Simulation summary

[DFT (r2SCAN)] SrPdCuAs₂ (P4/nmm): intraband plasma frequency = 3.80 eV, Fermi-surface rms average of vF = 6.18 ×10⁵ m/s, ρ0λ product = 21.7 ×10⁻¹⁶ Ω m², lowest plasma frequency ωp = 2.44 eV, largest principal plasma frequency = 4.32 eV, ρλ along the most favorable axis = 17.2 ×10⁻¹⁶ Ω m²
[DFT (r2SCAN)] Hf2CoIn (C2/m): unscreened Drude plasma energy = 3.59 eV, lowest bare plasma energy over all polarisations = 2.06 eV, lowest plasmon frequency = 15.69 eV, solar absorptance of an opaque sample = 43 %, T_vis of a 10 nm film = 27 %, hyperbolic bandwidth = 0.00 eV
[DFT (r2SCAN)] RuPtGaAl (F-43m): intraband plasma frequency = 4.59 eV, Fermi-surface rms average of vF = 5.83 ×10⁵ m/s, ρ0λ product = 17.9 ×10⁻¹⁶ Ω m²
[DFT (r2SCAN)] Ga₃Am(BO₃)₄ (C2): energy separation to the next valence band of the same spin = 0.10 eV, energy separation between the spin-up and spin-down valence-band maxima = 1.59 eV
[r²SCAN+rVV10] La₃ScO (Pm-3m): La 5d projected DOS at the Fermi level (states/eV per La atom) = 0.79, La 4f projected DOS at the Fermi level (states/eV per La atom) = 0.086, Sc 3d projected DOS at the Fermi level (states/eV per Sc atom) = 1.04, O 2p projected DOS at the Fermi level (states/eV per O atom) = 0.027
[DFT (r2SCAN)] Sr2PdCu4Sb3 (P-4m2): DOS at EF with SOC = 0.24 per eV per atom
[DFT (r2SCAN)] AcMg₂NbN₄ (Pmn2₁): cell volume per atom = 15.4 A^3/atom
[r²SCAN+U+rVV10 shifted to the HSE06 gap] C₆H₁₂N₂NiO₆ (P2₁): principal index of refraction at λ = 589 nm with vibration direction 44° from c = 1.59, index of refraction along b at a wavelength of 589 nm = 1.62, refractive index for 589 nm light polarised at an angle of 43° to the a-axis = 1.69